Computed values

Within r2SCAN+rVV10, Cs2 Na2 Te4 Ti1 (No. 21) is found to have a density of 3.88 g/cm³, an energy above competing phases of 13 meV/atom and a cohesive energy of 3.21 eV/atom.

F4 O4 Os1 Th1 (No. 216) was studied in G0W0 with the Bethe-Salpeter equation (from r2SCAN), where its calculated optical gap by G0W0 and the Bethe-Salpeter equation equals 3.23 eV, its energy of the lowest direct exciton by G0W0 and the Bethe-Salpeter equation equals 3.23 eV and its calculated binding energy of the exciton that the optical gap counts equals 3.03 eV.

Mn1 Nb2 O9 Sr3 (No. 150) was studied in r2SCAN+U, where its net magnetic moment equals 0.00 μB per atom.

Rb2AgInI6 (P21/c) was studied in HSE06, where its calculated band gap equals 1.36 eV.

Within G0W0 with the Bethe-Salpeter equation (from r2SCAN), rock-salt SrSe (Fm-3m) (remark: estimated for the indirect exciton, with the direct one at 4.36 eV) is found to have a calculated optical gap by G0W0 and the Bethe-Salpeter equation of 3.76 eV. In the lab, SrSe (Fm-3m) shows a band gap of 3.81 eV (NaCl structure, 2 K, indirect, X-Gamma).

Ag1 O4 Tc1 (No. 121) was studied in HSE06, where its calculated least direct gap equals 2.21 eV.

Within r2SCAN+rVV10, Na3GdF6 (P21/c) is found to have a density of 4.02 g/cm³ and a cohesive energy of 4.80 eV/atom.

Within r2SCAN+rVV10, kieserite-type MgSeO4·H2O (No. 15) is found to have a density of 3.25 g/cm³, an energy above competing phases of -21 meV/atom and a cohesive energy of 4.07 eV/atom.